Simulation summary

Compound	Space group	System	Method	Remark	Result	experiment
ScCuSe2	P3m1	Ni substituting for Cu, 1 in 9	GGA-PBEsol	-	calculated largest gap near EF 0.422 eV; calculated HOMO-LUMO energy gap ΔEHL 0.000 eV	-
ordered In0.125Ga0.25Al0.625N	C222	neutral point defect Al_Ga, 32-atom simulation cell	r²SCAN	-	E_onset (α = 10 μm⁻¹) 4.378 eV; 589 nm reflectivity 14.66 %; index of refraction n for 589 nm light 2.241; extinction coefficient k at 589 nm 0.000; index of refraction n for 193 nm light 2.880; extinction coefficient k at 193 nm 0.818	-
Mg3HfZr12	P4/mmm	-	HISS	-	mean density of states in a window of roughly ±0.4 eV centred on EF 0.817 states/eV per atom	-
AuCu3Sn2Bi2	P3m1	(11-20)-oriented surface, film 4.3 angstroms in thickness	EV93	doubtful	mean density of states in a window of roughly ±0.2 eV centred on EF 0.345 states/eV per atom	-
Sr2PtSn6	P-3m1	-	HSE06	-	calculated energy gap 0.0 eV	-
Ba2Pt3CuGe4	C222	-	vdW-DF3-opt1	-	mean density of states in a window of roughly ±0.4 eV centred on EF 0.520 states/eV per atom	-
La3Ir	Pnma	(100) surface, 7.3 Å film	r²SCAN	-	mean distance to the closest neighbouring atom 2.793 angstrom; film thickness (nucleus to nucleus) 6.598 angstrom; minimum distance between any two atoms 2.575 angstrom	-
ZrNbSb	I4/mmm	-	AM05	doubtful: it includes the strain energy of another functional's geometry	E_form -0.6 eV/atom	-
Mg2Pb3S4Se	R-3m	(11-20)-oriented surface, film 6.0 angstroms in thickness	HSE06	-	calculated energy gap 0.8 eV	-
Ca3SiO	Imma	point defect H_O, 1 out of 6	SevenNet-0 (machine-learned potential)	-	substitution energy E_sub 5.4 eV	-
PbB2O3F2	P31m	-	rev-vdW-DF2	-	atomic volume 10 Å^3/atom	-
PuCl3	P6_3/m	-	LDA+U+SOC	-	maximum atom-resolved spin moment 4.543 Bohr magnetons; magnitude of the largest atomic orbital magnetic moment 3.615 Bohr magnetons	-
B2NP	Pmn2_1	(100)-oriented surface, film 7.2 angstroms in thickness	HISS	-	calculated min. direct gap 3.344 eV	-
MnPt7	I4/mmm	point defect Mg_Mn, 1 out of 4	PBEsol+DMFT	-	maximum dynamically screened moment of a d shell in the paramagnetic state 4.114 Bohr magnetons; largest instantaneous d-electron local moment 4.193 Bohr magnetons	-
Hf3ZrO2	C2/m	-	r²SCAN	-	ρ_calc 11.84 g/cc; mean distance to the closest neighbouring atom 2.263 angstrom; cell length a 10.19 angstrom; cell parameter along the b axis 6.344 angstrom; lattice parameter c 7.645 angstrom; conventional-cell β 131.6 °	-
rock-salt GaN	Fm-3m	point defect Ca_Ga, 1 out of 16	r2SCAN+D3(BJ)-ATM	-	calculated largest gap near EF 0.872 eV; calculated HOMO-LUMO energy gap ΔEHL 0.000 eV	undoped GaN (wurtzite, P63mc): band gap = 3.4 eV (at Γ)
HgGa2Se2Te2	C2	neutral point defect Ar_i, 35-atom simulation cell	HSE06	-	maximum atomic displacement in the host lattice 0.620 angstrom	-
ordered Hf1.5Ti0.5VTa2C5	Pm	-	HSE06	-	atomic volume 11 Å^3/atom	-
TiNbCN	P-6m2	-	mTASK	-	mean density of states in a window of roughly ±0.4 eV centred on EF 0.448 states/eV per atom	-
HfZrSn	Pnma	-	GAM	-	mean density of states in a window of roughly ±0.4 eV centred on EF 0.785 states/eV per atom	-
Ta5Rh4Pt	P4/mmm	(110) surface, 6.0 Å film	LDA	doubtful: it includes the strain energy of another functional's geometry	γ_surf 3.2 J/m^2	-
Hf4CN3	P4/mmm	(110)-oriented surface, film 4.5 angstroms in thickness	GGA-PBEsol	-	E_vac − EF 3.0 eV	-
NbTi2SnS8	C2	point defect In_Ti (site 1 of 2), 1 out of 8	r²SCAN	-	mean density of states in a window of roughly ±0.4 eV centred on EF 0.259 states/eV per atom	-
K2PdF6	P-3m1	neutral point defect v_K, relative to the pure elements, supercell of 27 atoms	SevenNet-l3i5 (machine-learned potential)	-	defect formation enthalpy ΔHf 5.4 eV	-